Calculated properties

1. C on O's site with added H near the interface of amorphous Al2O3 on bixbyite In2O3(001), 2.5 Å into the bixbyite In2O3 from interface 1: HISS (remark: one site in one model; a metastable level in HSE06; the same calculation in HSE06 missed its lab check) transition level above valence band of bixbyite In2O3 (0/-1) 2.87 eV